First-principles data

Within r²SCAN, a substitutional Ru impurity at the Co site (Ru_Co) (next to 12 Co) in tetragonal FeCo3 in P4/mmm, No. 123 (substituted fraction x = 1/24) is found to have a unit-cell parameter a of 2.486 Å, a c-axis length of 7.267 Å, a mean dopant–neighbour distance over the 12 closest atoms of 2.528 Å and a volumetric strain based on volume per atom of 1.227 %.
orthorhombic ordered Sn0.25Ge0.25Si0.5O2 in Immm, No. 71 was studied in PBE, where its mh* (harmonic average over directions) equals 1.357 mₑ.
The (010) surface of ZrTiN2 in Pmmn (8.8 Å film) was studied in PBEsol, where its surface energy γ equals 1.51 J/m^2.
The (11-20) surface of rhombohedral LiGaTe2 in R3m, No. 160 (19.8 Å thick layer) was studied in r²SCAN, where its ionisation energy equals 5.32 eV.